We ran PBEsol on Y4RuNi3 (No. 123) and found that its density of states within about 0.2 eV of the Fermi energy is 0.542 states/eV per atom, its modulus of rigidity (Hill average) is 42.76 GPa, its VRH-averaged elastic modulus E is 112.2 GPa, its c11 is 176.2 GPa, its c12 is 58.49 GPa and its c13 is 66.99 GPa.
We ran HSE06 on TaV3 (No. 225) and found that its density of states within about 0.2 eV of the Fermi energy is 1.314 states/eV per atom and its mean Fermi velocity ⟨vF⟩ is 4.742 10⁵ m/s.
When AgSn2 (Fm-3m) (+1.6% biaxial strain in the (111) plane, other dimensions held) is calculated with PBEsol (remark: doubtful), the density of states within about 0.2 eV of the Fermi energy is 0.542 states/eV per atom and the mean Fermi velocity ⟨vF⟩ is 10.16 10⁵ m/s.
When NbTa2C2 (No. 166) (on the lattice of NbV2C2) is calculated with PBEsol, the density of states within about 0.2 eV of the Fermi energy is 0.290 states/eV per atom.
We ran PBEsol on Pt2Cd (No. 164) (on the lattice of Pt2Ag) and found that its density of states within about 0.2 eV of the Fermi energy is 0.498 states/eV per atom, its mean Fermi velocity ⟨vF⟩ is 6.833 10⁵ m/s, its polarization-averaged intraband plasma energy is 6.702 eV, its unscreened plasma energy in the basal plane is 7.519 eV, its c-axis Drude plasma frequency is 4.656 eV and its mean ρ0 × λ over crystal directions is 8.350 10⁻¹⁶ Ω m².
We ran TASK on Ti2CuPd5 (No. 139) (-3.6% biaxial strain in the (001) plane, other dimensions held) and found that its density of states within about 0.2 eV of the Fermi energy is 0.639 states/eV per atom, its spin polarization near the Fermi level is 85.55 % and its max. atomic spin moment ms is 0.498 Bohr magnetons.
When Sr2CuO4 (No. 139) (at 8 GPa) is calculated with PBEsol, the density of states within about 0.2 eV of the Fermi energy is 0.452 states/eV per atom.
When NiPtAl2 (No. 123) (-1.6% uniaxial strain along [001]) is calculated with GAM, the density of states within about 0.2 eV of the Fermi energy is 0.395 states/eV per atom, the mean Fermi velocity ⟨vF⟩ is 7.111 10⁵ m/s, the elastic strain energy is 0.633 meV per atom and the uniaxial normal stress (compression negative) is -1.141 GPa.
We ran HSE06 on Zr2N2Te (No. 194) (-2% biaxial strain in the (0001) plane) and found that its density of states within about 0.2 eV of the Fermi energy is 0.075 states/eV per atom, its elastic strain energy is 12.86 meV per atom and its mean biaxial stress (tension positive) is -6.547 GPa.
When MnRh2Ga (No. 225) (+1.5% uniaxial strain along [001], other dimensions held) is calculated with HSE06, the density of states within about 0.2 eV of the Fermi energy is 0.261 states/eV per atom, the spin polarization near the Fermi level is -0.04 %, the max. atomic spin moment ms is 4.242 Bohr magnetons, the elastic strain energy is 2.696 meV per atom and the uniaxial normal stress (compression negative) is 4.058 GPa.
We ran LDA on CaNiAg (Imma) and found that its density of states within about 0.2 eV of the Fermi energy is 0.482 states/eV per atom.
We ran mBEEF on Ti2Rh (No. 139) (-3% uniaxial strain along [001], other dimensions held) and found that its density of states within about 0.2 eV of the Fermi energy is 0.414 states/eV per atom, its mean Fermi velocity ⟨vF⟩ is 4.355 10⁵ m/s, its elastic strain energy is 14.97 meV per atom and its uniaxial normal stress (compression negative) is -8.691 GPa.
When ZrV2Ru3 (No. 123) is calculated with PBEsol, the density of states within about 0.2 eV of the Fermi energy is 0.937 states/eV per atom, the modulus of rigidity (Hill average) is 77.64 GPa, the VRH-averaged elastic modulus E is 209.5 GPa, the c11 is 389.6 GPa, the c12 is 145.8 GPa and the c13 is 173.1 GPa.
When Sc2Sb2S3Te3 (No. 166) is calculated with r2SCAN+D3(BJ), the density of states within about 0.2 eV of the Fermi energy is 0.407 states/eV per atom.
When Pd5Pt (Cmmm) is calculated with PBEsol, the density of states within about 0.2 eV of the Fermi energy is 2.019 states/eV per atom, the modulus of rigidity (Hill average) is 58.61 GPa, the VRH-averaged elastic modulus E is 161.4 GPa, the Poisson's ratio νH in the Hill approximation is 0.377, the longitudinal wave velocity of the polycrystalline aggregate is 4.643 km/s and the transverse wave speed cT in a polycrystalline solid is 2.062 km/s.
We ran PBEsol on ZrTi2AgN (No. 123) (+2% uniaxial strain along [110]) and found that its density of states within about 0.2 eV of the Fermi energy is 0.870 states/eV per atom, its elastic strain energy is 4.001 meV per atom and its uniaxial normal stress (compression negative) is 4.376 GPa.